First-principles data

compound & symmetry & theory & birefringence & refractive index \\
\hline
silver scandium sulfide AgScS₂ & Fd3̄m & r2SCAN, of the electrons alone, at long wavelengths & 0.000 & 2.857 \\
CaSnTe2 & R-3m & r2SCAN, of the electrons alone, at long wavelengths & 0.287 & 3.300 \\